GeBi₂Te₄ [R3m] (ordering with R3m symmetry, 20% of pairs unlike) was studied in GFN1-xTB (tight binding), where its configurational energy relative to the ordered R-3m structure containing 40% unlike pairs equals -33.63 meV per atom.